Calculated properties

## NiF5 in C2/c
LDA results
formation energy per atom: -1.45 eV atom⁻¹